First-principles data

Formula  Symmetry  Method  Result  experiment
Sr2NiCmO6  Fm-3m  HSE06 hybrid DFT  largest absolute local magnetic moment on Cm (within atomic spheres) 5.09 μB; largest sphere-integrated Ni moment magnitude 1.30 μB; largest sphere-integrated O moment magnitude 0.17 μB  -
Mg4Zn7  C2/m  r2SCAN meta-GGA  volume-normalised absorption cross-section of a small spherical particle in water over 400–700 nm 6.3 μm²/μm³; volume-normalised absorption cross-section of a small spherical particle in water over 700–1350 nm 2.0 μm²/μm³  -
La3SeS3  R-3, No. 148  r2SCAN+rVV10  interband contribution to ε2 at 3 eV 2.1; interband contribution to ε2 at 5 eV 8.1  -
Ba2MnZrO6  Fm-3m, No. 225  r2SCAN+U  energy separation to the next valence band of the same spin 0.00 eV  -
C13H13NO4  P-1, No. 2  r2SCAN+rVV10  C 2p PDOS per atom integrated over occupied states 2.7; normalized first moment of the occupied C 2p projected density of states about the VBM -5.48 eV; H 1s PDOS per atom integrated over occupied states 0.6; normalized first moment of the occupied H 1s projected density of states about the VBM -6.56 eV; O 2p PDOS per atom integrated over occupied states 4.7; normalized first moment of the occupied O 2p projected density of states about the VBM -4.24 eV  -
CaZrO3  R-3c, No. 167  r2SCAN shifted to the HSE06 gap  long-wavelength limit of the optical refractive index n∞ 1.98; high-frequency dielectric constant 3.92; index of refraction n for 589 nm light 2.02; double refraction at long wavelengths 0.041; birefringence at 589 nm 0.043; νd 38  CaZrO3 (orthorhombic perovskite, Pnma): refractive index 2.05 (at 589 nm, least principal value)
La3Ru4Ge4  I-43m  r2SCAN meta-GGA  volume 20.5 A^3/atom  -
Zr2NiIr  Pmn2_1, No. 31  r2SCAN meta-GGA  free-carrier plasma energy without interband screening 3.33 eV; lowest unscreened intraband plasma energy over electric-field directions 3.18 eV; first (lowest) plasmon energy 15.87 eV; solar-weighted absorptance of an optically thick sample 42 %; daylight transmittance of a 10 nm film 20 %; energy width ΔE of the hyperbolic window 0.00 eV  -
Hf2MnCo6  Fmmm  r2SCAN meta-GGA  C11 322 GPa; C12 92.1 GPa; C13 107 GPa; C22 284 GPa; C23 108 GPa; C33 318 GPa  -
K2OsO3  P6_3/m, No. 176  r2SCAN meta-GGA  total magnetic moment per atom 0.00 Bohr magnetons per atom  -
K2SrCd2Se4  C2/m, No. 12  r2SCAN+rVV10 shifted to the HSE06 gap  long-wavelength limit of the optical refractive index n∞ 2.21; high-frequency dielectric constant 4.91; index of refraction n for 589 nm light 2.39; double refraction at long wavelengths 0.041; birefringence at 589 nm 0.033; lowest photon energy with direct absorption coefficient α_dir ≥ 1 μm⁻¹ 2.35 eV  -
C18H8N2  P2_1/c, No. 14  r2SCAN+rVV10  C 2p PDOS per atom integrated over occupied states 2.7; normalized first moment of the occupied C 2p projected density of states about the VBM -4.68 eV; H 1s PDOS per atom integrated over occupied states 0.7; normalized first moment of the occupied H 1s projected density of states about the VBM -5.79 eV; N 2p PDOS per atom integrated over occupied states 3.6; normalized first moment of the occupied N 2p projected density of states about the VBM -3.29 eV  -